First-principles data

Within GGA-PBEsol, trigonal Y2NH2 (space group P-3m1) is found to have a resistivity at 300 K of 25.7 μΩ cm. Within HSE06, monoclinic TlSbF4 (space group P2_1/m) is found to have an electronic permittivity of 2.60, a lowest optical vibration at Γ of -7 cm⁻¹ and a highest vibration at Γ, with the longitudinal shift of 576 cm⁻¹. Within r²SCAN, ScAc3O6 (space group R3) is found to have a net moment of 0.00 μB per atom. Within r²SCAN, monoclinic Th2As2O (space group P2_1/c) is found to have a volume of 23.2 Å³ per atom.